According to DFT-r2SCAN, TiCuPt [P63/mmc] has a resistivity times mean free path, ρλ (along c) of 6.211 10⁻¹⁶ Ω m².

According to DFT-HSE06, Sc2GaN3 [I4/mmm] (-1% biaxial strain in the (001) plane) has a strain normal to the (001) plane of 0.792 %.